Ba3NiTa2O9 (barium nickel tantalate) in P-3m1 by hybrid DFT (HSE06) => calculated smallest direct band-gap energy E_g,dir 5.14 eV
wolframite-type magnesium tungstate, structure relaxed at the r²SCAN level by HISS => calculated smallest direct band-gap energy E_g,dir 5.74 eV; vs experimental value: band gap 4.06 eV (wolframite, direct, optical absorption)
wurtzite-stannite Li2CdGeS4, structure relaxed at the r²SCAN level by PBE0 => calculated smallest direct band-gap energy E_g,dir 4.15 eV; vs experimental value: band gap 3.1 eV
α-beryllium bromide by HSE06+D3 => calculated smallest direct band-gap energy E_g,dir 6.68 eV